Calculated properties

crystal; space group; case; method; remark; ΔE_sub [eV]
InTlRb2I4; P2/m; Te substitutional on I (next to 2 In, 3 Rb and 1 Tl), 1 in every 16 substituted; r2SCAN; -; 1.83
InGa5N2As4; Pm; Se substituting for As (site 3 of 4), 1 in 8; r2SCAN; -; -0.26
Pt3Ni5Ge3Si5; Cm; Ru substituting for Ni (next to 3 Ge, 3 Ni, 1 Pt and 3 Si), 1 in 10; MACE-MPA-0 (machine-learned potential); -; -0.11
Ti4MgS8; R-3m; P substitutional on S (3-fold site), 1 in every 32 substituted; r2SCAN; -; 1.89
Cu2NiPt; I4/mmm; Fe substitutional on Ni, 1 in every 8 substituted; r2SCAN+rVV10; doubtful: the cells may be in different spin or electronic states, so their differences needn't come from the stated change; -0.41
TlOCl; -; S substituting for Cl in a sheet, 1 in 8; r2SCAN+rVV10; -; 2.37
AuPd5As; P4/mmm; Pt substitutional on Pd (11-fold site), 1 in every 20 substituted; SevenNet-0 (machine-learned potential); -; 0.12
Ga6P4AsSb; Pm; Te substitutional on As, 1 in every 4 substituted; HSE06; doubtful: it includes the strain energy of another functional's geometry; 1.43
blue gold (In2Au); -; Mo substitutional on Au, 1 in every 8 substituted; r2SCAN+D3(BJ)-ATM; doubtful; 2.50
BeCsCl3; C2/m; Se substitutional on Cl (3-fold site), 1 in every 18 substituted; HSE06; -; 2.66
In2GaBSb4; Pmm2; Cd substituting for In, 1 in 8; PBEsol; -; 0.25
Au2YSi2; I4/mmm; Sn substitutional on Si, 1 in every 10 substituted; LAK; doubtful: it includes the strain energy of another functional's geometry; 0.71
Al2NP; Pmc21; C substitutional on N, 1 in every 16 substituted; MACE-MPA-0 (machine-learned potential); -; 2.75
In4AlN2As3; Cm; Sn substituting for In (next to 4 As), 1 in 12; PET-OMAD-S (machine-learned potential); -; 0.02
Ga4Pt3IrLa2; C222; Pb substitutional on Ga (site 2 of 3), 1 in every 12 substituted; MS-B86bl; doubtful: it includes the strain energy of another functional's geometry; 1.28
Al3Au8; R-3c; Si substitutional on Al (site 3 of 3), 1 in every 12 substituted; r2SCAN+SOC; doubtful: it includes the strain energy of another functional's geometry; 1.73
V5Se4; I4/m; Ag substitutional on vanadium (12-fold site), 1 in every 15 substituted; HSE06; -; 3.45
ZnCd5Se3Te3; P3m1; Bi substitutional on Te (site 2 of 3), 1 in every 9 substituted; MACE-MPA-0 (machine-learned potential); -; 1.47
Ag3BiTe4; C2/m; Sb substituting for Te (next to 4 Ag and 2 Bi), 1 in 12; LDA; doubtful: it includes the strain energy of another functional's geometry; 0.38
IrTi3Zr2; R-3m; vanadium substitutional on Ti, 1 in every 12 substituted; PBEsol; -; 0.19
VNi2Ga; Fm-3m; Mo substituting for V, 1 in 8; HSE06; doubtful: it includes the strain energy of another functional's geometry; 0.94
GaZnMg6; Amm2; In substitutional on Ga, 1 in every 8 substituted; PBEsol; -; -0.04
GaSc3O; P63/mmc; Al substitutional on Ga, 1 in every 6 substituted; HSE06; -; 0.28
Sc2GeSe4; I41/amd; In substitutional on Ge, 1 in every 4 substituted; HSE06; doubtful: it includes the strain energy of another functional's geometry; -0.76
Cu2Sb-type MnAlGe; P4/nmm; Sb substituting for Al, 1 in 8; BEEF-vdW; doubtful: it includes the strain energy of another functional's geometry; 1.81
CaZn; R-3m; Ni substituting for Zn, 1 in 14; PBEsol; -; 0.14
Cd4STe3; Amm2; As substituting for Te (site 2 of 2), 1 in 12; r2SCAN; -; 1.58
W3Ti2C2N3; P3m1; S substitutional on C (next to 6 W), 1 in every 8 substituted; r2SCAN; -; 2.78
IrTa; Pmma; Mo substitutional on Ir (site 2 of 2), 1 in every 12 substituted; vdW-DF-cx; doubtful: it includes the strain energy of another functional's geometry; 1.57
Ga2RuV5; P-4m2; Fe substitutional on vanadium (site 1 of 2), 1 in every 20 substituted; r2SCAN+rVV10; -; 0.81
RhCu3; I4/mmm; Fe substituting for Cu (site 1 of 2), 1 in 24; r2SCAN; -; -0.15
NbMo3S2Se6; P-6m2; As substituting for Se (site 3 of 3), 1 in 18; rVV10; -; 1.33